Calculated properties

Sc6AgIn5 (P2/m) / r²SCAN / first-neighbor distance r(Sc–Ag): 3.01 Å / first-neighbor distance r(Sc–In): 3.02 Å